With DFT-r2SCAN, we obtain for an O atom (bonded to 1 In and 3 Zn at 1.97 to 2.20 Å) in amorphous InGaZnO4 (cooled at 270 K/ps) (defect-free, quenched sample 4) (remark: such values missed their lab check; a learned potential made the glass) a nuclear quadrupole coupling constant C_Q of ¹⁷O of 2.24 MHz and an EFG asymmetry parameter η of 0.40.